DFT results

formula  system  theory  remark  initial-state Zn 1s binding-energy shift (relative to its element's mean in the defect-free film) [eV]  initial-state Zn 1s binding-energy shift (relative to the same atom without the defect) [eV]
InGaZnO4 (amorphous, low density, 5.53 g/cm³)  Zn atom (bonded to 4 O; 3.71 Å from the defect) at interstitial H (charge -1; as a hydroxyl; nearest metals Zn at 2.5 Å, Zn at 2.5 Å, Zn at 2.7 Å, Zn at 3.2 Å and Zn at 3.6 Å)  DFT-r2SCAN  not checked against measurements; a learned potential made the glass; it may ionize in a larger cell; metals trap two of the electrons, and in HSE06 such forms are almost never as stable as charge +1; includes a lasting rearrangement of the glass; without the cell's charged background, about 0.2 eV higher per unit of positive charge; with the core hole its sign may differ  -0.28  -0.23